L12 TiCo3 [Pm-3m] by r2SCAN → absorption of a small sphere in water (400 to 700 nm) 8.8 μm²/μm³, absorption of a small sphere in water (700 to 1350 nm) 3.0 μm²/μm³
MgZnSe2 [P-4m2] by r2SCAN+rVV10 → electrons per atom (filled shells, Zn 3d) 10, band centre from the valence band top (filled shells, Zn 3d) -5.97 eV, electrons per atom (filled shells, Se 4p) 5.3, band centre from the valence band top (filled shells, Se 4p) -1.87 eV
tetragonal BaAuInSn2 [I4mm] by r2SCAN → width of hyperbolic range 0.05 eV, mean interband ε2 from 800 to 2500 nm 25
orthorhombic SrIrPdAl5 [Imm2] by r2SCAN → reflectance (450 nm) 49 %, reflectance (550 nm) 52 %, reflectance (633 nm) 63 %, reflectance (650 nm) 65 %
tetragonal Ni2PdF6 [P42/mnm] by r2SCAN+U → calculated band gap 2.16 eV
orthorhombic CrOBr [Pmmn] by HSE06 → sizes of the largest moments within atomic spheres (Cr) 2.49 μB
In4GaSn2 [R-3m] by r2SCAN → plasma frequency 6.89 eV, rms Fermi velocity 10.7 ×10⁵ m/s, resistivity times mean free path 11.6 ×10⁻¹⁶ Ω m², lowest plasma frequency 6.41 eV, highest plasma frequency 7.76 eV, resistivity times mean free path along best axis 9.53 ×10⁻¹⁶ Ω m²
hexagonal C9H9BN6O3 [P63/m] by r2SCAN+rVV10 → energy of formation -0.35 eV/atom
tetragonal MgInCrO4 [P4122] by r2SCAN+U → shear modulus 64.8 GPa, Young's modulus 173 GPa, Poisson ratio 0.34, density 5.34 g/cm³, hydrostatic bulk modulus 177 GPa, universal anisotropy index 1.2
MgSO4 [Pnma] by r2SCAN → r2SCAN gap without the coupling 6.64 eV
orthorhombic Ba3Pd4Si4 [Immm] by r2SCAN → mean Bader charge (Ba) 1.26 e, mean Bader charge (Pd) -0.79 e, mean Bader charge (Si) -0.16 e
Mn2NiPt8 [C2/m] by r2SCAN → mean Bader charge (Mn) 1.05 e, mean Bader charge (Ni) 0.54 e, mean Bader charge (Pt) -0.33 e